DFT results

We ran r2SCAN meta-GGA on Ta5NbW6 (space group Immm) and found that its optical dielectric constant (real part, 633 nm) is -3.5 and its imaginary permittivity ε″ at 633 nm is 15.